| compound | space group | method | result |
|---|---|---|---|
| Cd2BiI | I-42d | HSE06 | theoretical Eg^dir 0.57 eV; theoretical SOC-corrected band gap 0.13 eV; theoretical minimum vertical band gap in the presence of SOC 0.13 eV |
| Mo4NbW | No. 12 | r2SCAN | ⟨V_Bader⟩(Nb) 14.3 Å^3; ⟨V_Bader⟩(W) 17.3 Å^3; ⟨V_Bader⟩(Mo) 16.1 Å^3 |
| C7H7CaNO6 | C2/c | r2SCAN+rVV10 | elastic constant C11 111 GPa; elastic constant C12 30.9 GPa; elastic constant C13 7.4 GPa; elastic constant C22 83.3 GPa; elastic constant C23 10.8 GPa; elastic constant C33 18.0 GPa |
| Sm5Si3C | P63/mcm | r2SCAN | ⟨V_Bader⟩(Sm) 19.9 Å^3; ⟨V_Bader⟩(Si) 32.9 Å^3; ⟨V_Bader⟩(C) 17.4 Å^3 |